Calculated properties

[r²SCAN+D3(BJ)] ZrSnS4 in P3m1, superlattice, 1/1 stacking: ρ_calc = 4.075 g/cc, mean nearest-neighbour distance = 2.566 Å, a-axis lattice constant = 3.665 Å, c lattice constant = 11.85 Å, mean Sn–neighbor distance (6 nearest neighbors) = 2.570 Å, mean Zr–neighbor distance (6 nearest neighbors) = 2.561 Å
[r2SCAN meta-GGA] Be4Zn4S7Se in P3m1: ρ_calc = 3.595 g/cc, mean nearest-neighbour distance = 2.193 Å, a-axis lattice constant = 3.649 Å, c lattice constant = 24.08 Å, mean bond length between the Be site and its 4 nearest neighbours = 2.193 Å
[HSE06 hybrid DFT] BeHg2TeSe2 in Cmc21: ρ_calc = 7.296 g/cc, mean nearest-neighbour distance = 2.408 Å, a-axis lattice constant = 12.43 Å, b lattice parameter = 7.333 Å, c lattice constant = 6.951 Å, average nearest-neighbor distance for tellurium atoms = 2.466 Å
[r²SCAN+D3(BJ)] HfTi4S3Se7 in P3m1: ρ_calc = 5.207 g/cc, mean nearest-neighbour distance = 2.520 Å, a-axis lattice constant = 3.545 Å, c lattice constant = 29.86 Å, mean bond length between the Ti site and its 6 nearest neighbours = 2.511 Å